Calculated properties

Crystal, Symmetry, Theory, Result
MgSnTe2, R-3m, r2SCAN+rVV10, mean atoms-in-molecules (AIM) charge on Mg 1.62 e; mean atoms-in-molecules (AIM) charge on Sn 0.76 e; mean atoms-in-molecules (AIM) charge on Te -1.19 e
TaVC2, R-3m, r²SCAN, mean atoms-in-molecules (AIM) charge on Ta 2.05 e; mean atoms-in-molecules (AIM) charge on V 1.59 e; mean atoms-in-molecules (AIM) charge on C -1.82 e
Ba4BiSn3O12, Im-3m, r²SCAN, mean atoms-in-molecules (AIM) charge on Ba 1.59 e; mean atoms-in-molecules (AIM) charge on Bi 2.32 e; mean atoms-in-molecules (AIM) charge on Sn 2.53 e; mean atoms-in-molecules (AIM) charge on O -1.36 e
Zr4RhAg, P4/mmm, r²SCAN, mean atoms-in-molecules (AIM) charge on Zr 0.72 e; mean atoms-in-molecules (AIM) charge on Rh -1.72 e; mean atoms-in-molecules (AIM) charge on Ag -1.16 e
SrAg3S3, R-3, r²SCAN, mean atoms-in-molecules (AIM) charge on Ag 0.41 e; mean atoms-in-molecules (AIM) charge on Sr 1.52 e; mean atoms-in-molecules (AIM) charge on S -0.92 e
La6Ru2In, C2/m, r²SCAN, mean atoms-in-molecules (AIM) charge on La 0.83 e; mean atoms-in-molecules (AIM) charge on Ru -1.62 e; mean atoms-in-molecules (AIM) charge on In -1.76 e
Cs2LiAl3F12, R-3m, r²SCAN, mean atoms-in-molecules (AIM) charge on Cs 0.94 e; mean atoms-in-molecules (AIM) charge on Li 0.93 e; mean atoms-in-molecules (AIM) charge on Al 2.64 e; mean atoms-in-molecules (AIM) charge on F -0.90 e
PdAs, Pnma, r²SCAN, mean atoms-in-molecules (AIM) charge on Pd -0.06 e; mean atoms-in-molecules (AIM) charge on As 0.06 e
MgCrF6, R-3, r2SCAN+U, mean atoms-in-molecules (AIM) charge on Mg 1.81 e; mean atoms-in-molecules (AIM) charge on Cr 2.37 e; mean atoms-in-molecules (AIM) charge on F -0.70 e
CsNa4Cu3F12, Im-3, r²SCAN, mean atoms-in-molecules (AIM) charge on Cs 0.91 e; mean atoms-in-molecules (AIM) charge on Na 0.90 e; mean atoms-in-molecules (AIM) charge on Cu 1.43 e; mean atoms-in-molecules (AIM) charge on F -0.74 e
RbCaZnI5, C2/c, r2SCAN+rVV10, mean atoms-in-molecules (AIM) charge on Rb 0.84 e; mean atoms-in-molecules (AIM) charge on Ca 1.52 e; mean atoms-in-molecules (AIM) charge on Zn 0.84 e; mean atoms-in-molecules (AIM) charge on I -0.64 e
LiTl3F4, Pmn21, r²SCAN, mean atoms-in-molecules (AIM) charge on Li 0.91 e; mean atoms-in-molecules (AIM) charge on Tl 0.80 e; mean atoms-in-molecules (AIM) charge on F -0.83 e
Ba2Pd3AgSb4, P-4m2, r2SCAN+rVV10, mean atoms-in-molecules (AIM) charge on Ba 1.29 e; mean atoms-in-molecules (AIM) charge on Pd -0.62 e; mean atoms-in-molecules (AIM) charge on Ag -0.20 e; mean atoms-in-molecules (AIM) charge on Sb -0.13 e
Nb5B2P, I4/mcm, r²SCAN, mean atoms-in-molecules (AIM) charge on Nb 0.89 e; mean atoms-in-molecules (AIM) charge on B -1.36 e; mean atoms-in-molecules (AIM) charge on P -1.72 e
Sr2Zn, I4/mmm, r²SCAN, mean atoms-in-molecules (AIM) charge on Sr 0.97 e; mean atoms-in-molecules (AIM) charge on Zn -1.94 e
Li6Hf2ZrN6, P-31m, r²SCAN, mean atoms-in-molecules (AIM) charge on Li 0.85 e; mean atoms-in-molecules (AIM) charge on Hf 2.35 e; mean atoms-in-molecules (AIM) charge on Zr 2.31 e; mean atoms-in-molecules (AIM) charge on N -2.02 e
BaLaCuTeSe2, Cmcm, r2SCAN+rVV10, mean atoms-in-molecules (AIM) charge on Ba 1.45 e; mean atoms-in-molecules (AIM) charge on La 1.79 e; mean atoms-in-molecules (AIM) charge on Cu 0.22 e; mean atoms-in-molecules (AIM) charge on Te -1.06 e; mean atoms-in-molecules (AIM) charge on Se -1.20 e
CrNi3Pt12, P4/mmm, r²SCAN, mean atoms-in-molecules (AIM) charge on Cr 1.20 e; mean atoms-in-molecules (AIM) charge on Ni 0.55 e; mean atoms-in-molecules (AIM) charge on Pt -0.24 e
Ir(SO4)2, C2/m, r2SCAN+rVV10, mean atoms-in-molecules (AIM) charge on Ir 1.85 e; mean atoms-in-molecules (AIM) charge on S 3.95 e; mean atoms-in-molecules (AIM) charge on O -1.22 e
Ba2MgAg3Al4, P-4m2, r²SCAN, mean atoms-in-molecules (AIM) charge on Ba 1.21 e; mean atoms-in-molecules (AIM) charge on Mg 1.34 e; mean atoms-in-molecules (AIM) charge on Ag -1.45 e; mean atoms-in-molecules (AIM) charge on Al 0.15 e
MgPd6Ga, Cmmm, r²SCAN, mean atoms-in-molecules (AIM) charge on Mg 1.62 e; mean atoms-in-molecules (AIM) charge on Pd -0.38 e; mean atoms-in-molecules (AIM) charge on Ga 0.69 e
Sr6PdPt2, P-31m, r²SCAN, mean atoms-in-molecules (AIM) charge on Sr 1.14 e; mean atoms-in-molecules (AIM) charge on Pd -2.58 e; mean atoms-in-molecules (AIM) charge on Pt -2.13 e
La3AlSe6, Cmc21, r2SCAN+rVV10, mean atoms-in-molecules (AIM) charge on La 1.87 e; mean atoms-in-molecules (AIM) charge on Al 2.23 e; mean atoms-in-molecules (AIM) charge on Se -1.31 e
C10H9N3O4, P-1, r2SCAN+rVV10, mean atoms-in-molecules (AIM) charge on C 0.16 e; mean atoms-in-molecules (AIM) charge on H 0.23 e; mean atoms-in-molecules (AIM) charge on O -0.63 e; mean atoms-in-molecules (AIM) charge on N -0.36 e
UOICl, R3m, r2SCAN+rVV10, mean atoms-in-molecules (AIM) charge on U 2.40 e; mean atoms-in-molecules (AIM) charge on O -1.23 e; mean atoms-in-molecules (AIM) charge on I -0.50 e; mean atoms-in-molecules (AIM) charge on Cl -0.67 e
Sc4W2Ge3C3, C2/c, r²SCAN, mean atoms-in-molecules (AIM) charge on Sc 1.61 e; mean atoms-in-molecules (AIM) charge on W 1.04 e; mean atoms-in-molecules (AIM) charge on Ge -0.95 e; mean atoms-in-molecules (AIM) charge on C -1.89 e
Sc6CO3N2, C2/m, r²SCAN, mean atoms-in-molecules (AIM) charge on Sc 1.78 e; mean atoms-in-molecules (AIM) charge on C -2.21 e; mean atoms-in-molecules (AIM) charge on O -1.52 e; mean atoms-in-molecules (AIM) charge on N -1.95 e
Nb2(PO4)3, C2/c, r²SCAN, mean atoms-in-molecules (AIM) charge on Nb 2.87 e; mean atoms-in-molecules (AIM) charge on P 3.92 e; mean atoms-in-molecules (AIM) charge on O -1.46 e
Hf2Zr3In, Pmc21, r²SCAN, mean atoms-in-molecules (AIM) charge on Hf -0.15 e; mean atoms-in-molecules (AIM) charge on Zr 0.48 e; mean atoms-in-molecules (AIM) charge on In -1.15 e
ScPt2, I41/amd, r²SCAN, mean atoms-in-molecules (AIM) charge on Sc 1.68 e; mean atoms-in-molecules (AIM) charge on Pt -0.84 e
PdIn6Sb2, P-62m, r2SCAN+rVV10, mean atoms-in-molecules (AIM) charge on Pd -0.87 e; mean atoms-in-molecules (AIM) charge on In 0.34 e; mean atoms-in-molecules (AIM) charge on Sb -0.57 e
Ni9InGa2, P4/mmm, r²SCAN, mean atoms-in-molecules (AIM) charge on Ni -0.16 e; mean atoms-in-molecules (AIM) charge on In 0.55 e; mean atoms-in-molecules (AIM) charge on Ga 0.45 e